Calculated properties

Compound & Symmetry & Functional & Result \\
\hline
low-temperature tetragonal La2CoO4 & - & HSE & theoretical smallest direct gap 2.92 eV \\
KHS2O7 & P21/c & HSE & theoretical smallest direct gap 7.61 eV \\
Rb2KYF6 & P21/c & HSE & theoretical smallest direct gap 8.57 eV; theoretical band gap with SOC 8.51 eV; mass per unit volume 3.39 g/cm^3; decomposition energy ΔEd (compound minus competing phases) -7 meV per atom \\
Sr2Zn3As2O2 & I4/mmm, no. 139 & HSE & theoretical smallest direct gap 1.55 eV; theoretical band gap with SOC 1.40 eV \\